Computed values

Compound & System & Functional & Remark & Result \\
\hline
clean α-Al$_{2}$O$_{3}$(0001) surface & surface O atom (bonded to 3 Al, and to Ga of the adsorbate; 0.1 Å below the adsorbate-free surface's top heavy atom) beside intact adsorbed GaEt3, surface concentration Γ = 0.73 nm⁻² & r2SCAN ΔSCF on r2SCAN+rVV10 geometries & its lab check passed, but had no case like this; at best metastable, as a reacted form is lower & binding energy E$_{b}$ of the oxygen 1s level with respect to the vacuum level of the surface without adsorbates (calibrated to one measured line) 535.98 eV; XPS chemical shift of O 1s from the substrate component 0.64 eV; initial-state contribution to the substrate-referenced oxygen 1s binding-energy shift 0.70 eV; screening component of the substrate-referenced oxygen 1s binding-energy shift -0.06 eV \\
amorphous HfO$_{2}$ surface with OH at an areal density of 6.7 nm⁻² & surface O atom (bonded to H and Hf, and to Hf of the adsorbate; level with the adsorbate-free surface's top heavy atom; one of 2 alike) beside intact adsorbed HfBr4, surface concentration Γ = 0.84 nm⁻² & r2SCAN ΔSCF on r2SCAN+rVV10 geometries & its lab check passed, but had no case like this; one small patch, and a learned potential made the glass & binding energy E$_{b}$ of the oxygen 1s level with respect to the vacuum level of the surface without adsorbates (calibrated to one measured line) 536.52 eV; XPS chemical shift of O 1s from the substrate component 2.18 eV; initial-state contribution to the substrate-referenced oxygen 1s binding-energy shift 1.12 eV; screening component of the substrate-referenced oxygen 1s binding-energy shift 1.06 eV \\
α-cristobalite SiO$_{2}$(101) slab with single (Q3) silanols at a coverage of 4.9 nm⁻² & O atom (in Cl3HOW; bonded to H and W) of the adsorbed product of the step O-WCl4* + H2O → O-WCl3(OH)* + HCl (earlier: WCl5 binds at O-H and loses Cl as HCl), surface concentration Γ = 0.61 nm⁻² & PBEsol ΔSCF on r2SCAN+rVV10 geometries & its lab check passed, but had no case like this; the product may have lower forms; less sure, as electrons probably drifted into a level that the hole pulls down & binding energy E$_{b}$ of the oxygen 1s level with respect to the vacuum level of the surface without adsorbates (calibrated to one measured line) 538.02 eV; XPS chemical shift of O 1s from the substrate component 0.08 eV \\
surface-hydroxylated anatase TiO$_{2}$(001) (4.7 OH_t/nm²) & surface O atom (bonded to Mo of the adsorbate; 3.0 Å above the adsorbate-free surface's top heavy atom) beside reacted MoF6 (split into F5MoO (with O from the slab, on Ti) and F (on Ti)), surface concentration Γ = 0.78 nm⁻² & r2SCAN ΔSCF on r2SCAN+rVV10 geometries & its lab check passed, but had no case like this; the real surface's full reconstruction is left out; other products may be lower; less sure, as electrons probably drifted into a level that the hole pulls down & binding energy E$_{b}$ of the oxygen 1s level with respect to the vacuum level of the surface without adsorbates (calibrated to one measured line) 538.56 eV; XPS chemical shift of O 1s from the substrate component 2.91 eV; screening component of the substrate-referenced oxygen 1s binding-energy shift 0.95 eV \\
surface-hydroxylated m-ZrO$_{2}$($\bar{1}$11) (4.5 OH_br/nm²) & O atom (bonded to C, and to Zr of the surface; accepting an H bond from O) of intact adsorbed acetylacetone (enol), surface concentration Γ = 0.75 nm⁻² & HSE06 ΔSCF on r2SCAN+rVV10 geometries & its lab check passed, but had no case like this; at best metastable, as a reacted form is lower; a bond of the surface opens & binding energy E$_{b}$ of the oxygen 1s level with respect to the vacuum level of the surface without adsorbates (calibrated to one measured line) 535.92 eV; XPS chemical shift of O 1s from the substrate component 1.28 eV \\
amorphous InGaZnO$_{4}$ surface with OH at an areal density of 6.9 nm⁻² & surface O atom (bonded to Ga and In, and to Zn of the adsorbate; 2.2 Å below the adsorbate-free surface's top heavy atom) beside intact adsorbed ZnCl2, surface concentration Γ = 0.86 nm⁻² & PBEsol ΔSCF on r2SCAN+rVV10 geometries & its lab check passed, but had no case like this; one small patch, and a learned potential made the glass; the surface is metastable, as it has a lower form; a bond of the surface opens & binding energy E$_{b}$ of the oxygen 1s level with respect to the vacuum level of the surface without adsorbates (calibrated to one measured line) 535.26 eV; XPS chemical shift of O 1s from the substrate component 0.62 eV \\
0.25 ML O(hcp)/Ru(0001)-(2×2) & surface O atom (bonded to 3 Ru, and to Al of the adsorbate; 0.1 Å above the adsorbate-free surface's top heavy atom) beside intact adsorbed Al(NMe2)3, surface concentration Γ = 0.99 nm⁻² & r2SCAN ΔSCF on r2SCAN+rVV10 geometries & its lab check passed, but had no case like this & O 1s binding energy (referenced to the Fermi level, calibrated to one measured line) 530.81 eV \\
β-Si3N4(0001) with 6.0 NH2 and 6.0 NH per nm² & O atom (bonded to N of the surface; accepting 2 H bonds from N) of adsorbed atomic O, coverage 0.67 per nm² & r2SCAN ΔSCF on r2SCAN+rVV10 geometries & its lab check passed, but had no case like this; at best metastable, as a reacted form is lower & binding energy E$_{b}$ of the oxygen 1s level with respect to the vacuum level of the surface without adsorbates (calibrated to one measured line) 534.54 eV \\
TiN(001)/a-HfO$_{2}$/TiN(001) MIM structure with 5.2 added oxygen atoms per nm² & O atom (bonded to 1 Al at 1.90 Å, 1 Ti at 1.92 Å and 1 Hf at 2.09 Å; bonded to the added Al; 1.5 Å into the amorphous HfO2 from the electrode's outer plane) at Al on N's site (0.7 Å outside the electrode's outer plane) in a stack & PBEsol ΔSCF on r2SCAN geometries & atoms' shifts narrowly missed their lab check; one small model of the interface; the stack has a lower, rebuilt form; includes a wider rearrangement of the stack; atoms move off their sites; the oxide's binding energies are probably too high & O 1s binding energy relative to the Fermi level, calibrated to one measured line 530.32 eV \\
Ir(111) surface with a 1/4 ML (2×2) oxygen overlayer in fcc hollow sites & surface O atom (bonded to Ir, and to C of the adsorbate; 0.8 Å above the adsorbate-free surface's top heavy atom) beside intact adsorbed benzene, surface concentration Γ = 0.98 nm⁻² & PBEsol ΔSCF on r2SCAN+rVV10 geometries & its lab check passed, but had no case like this; a bond of the surface opens & O 1s binding energy (referenced to the Fermi level, calibrated to one measured line) 529.88 eV \\
bare W(110) & O atom (in OH; bonded to H, and to 3 W of the surface; one of 2 alike) of reacted H2O2 (split into 2 × OH (on W)), coverage 0.88 per nm² & r2SCAN ΔSCF on r2SCAN+rVV10 geometries & its lab check passed, but had no case like this; other products may be lower & O 1s binding energy (referenced to the Fermi level, calibrated to one measured line) 532.74 eV \\
(001) silicon with Hf$_{0.5}$Zr$_{0.5}$O$_{2}$ over an interlayer of SiO$_{2}$ & mean line of the regular O atoms inside the amorphous Hf0.5Zr0.5O2 in a stack & HSE06 ΔSCF & one small model of the interface; includes this model's interface dipole & O 1s core-electron binding energy (CEBE) from the Si VBM, anchored to one measured line 530.52 eV \\
AlN(0001), with NH2 on three in four of the top Al atoms and NH3 on the rest & O atom (in C5HF6O2, which has no bond to the surface; bonded to C; accepting an H bond from N; one of 2 alike) of reacted hexafluoroacetylacetone (enol) (split into C5HF6O2 (with no bond to the surface) and H (on N)), coverage 1.00 per nm² & r2SCAN ΔSCF on r2SCAN+rVV10 geometries & its lab check passed, but had no case like this; the slab has an unscreened polarization field; the slab's own field lowers the top's lines by roughly 0.55 eV against the substrate's; other products may be lower & binding energy E$_{b}$ of the oxygen 1s level with respect to the vacuum level of the surface without adsorbates (calibrated to one measured line) 534.94 eV \\
HfO$_{2}$ on (0001) GaN & mean line of the regular O atoms inside the amorphous HfO2 in a stack & r2SCAN ΔSCF on HSE06 geometries & one small model of the interface & O 1s binding energy relative to the GaN VBM, calibrated to one measured peak 528.85 eV \\
H-capped Si(111) with H bonded 1:1 to the top-layer Si atoms & O atom (bonded to 2 Si of the surface) of reacted N2O (split into N2 (with no bond to the surface) and O (on Si)), surface concentration Γ = 0.87 nm⁻² & PBEsol ΔSCF on r2SCAN+rVV10 geometries & other products may be lower & binding energy E$_{b}$ of the oxygen 1s level with respect to the vacuum level of the surface without adsorbates (calibrated to one measured line) 535.86 eV \\
hydroxylated cubic bixbyite Y$_{2}$O$_{3}$(111) (3.1 bridging OH/nm²) & - & HSE06 ΔSCF on r2SCAN+rVV10 geometries & its lab check passed, but had no case like this & oxygen 1s ionisation energy (interior line, approx. 4 Å below the surface, relative to vacuum, calibrated against a single measured line) 532.81 eV \\